an unsupported 5-cation-layer ZrO₂ (-111) slab cleaved from the monoclinic P21/c phase (bare) was studied in LDA on r²SCAN+rVV10 geometries (remark: not checked against measurements), where its surface energy (mean of both faces) equals 1.29 J/m2, its energy relative to the bulk monoclinic (P21/c) phase equals 358.3 meV per cation and its magnitude of the difference between its faces' vacuum levels equals 0.00 eV.
an unsupported 6-cation-layer Hf₀.₅Zr₀.₅O₂ (010) slab cleaved from the monoclinic P21/c phase (Hf and Zr in alternate planes, in-plane lattice relaxed, with areas as cut, bare) was studied in r²SCAN+rVV10 (remark: not checked against measurements), where its surface energy (mean of both faces) equals 1.64 J/m2, its energy relative to the bulk monoclinic (P21/c) phase equals 453.1 meV per cation and its magnitude of the difference between its faces' vacuum levels equals 0.03 eV.
an unsupported 5-cation-layer HfO₂ (100) slab cleaved from the monoclinic P21/c phase (bare) was studied in HSE06 on r²SCAN+rVV10 geometries (remark: not checked against measurements), where its surface energy (mean of both faces) equals 2.04 J/m2, its energy relative to the bulk monoclinic (P21/c) phase equals 691.8 meV per cation and its magnitude of the difference between its faces' vacuum levels equals 0.28 eV.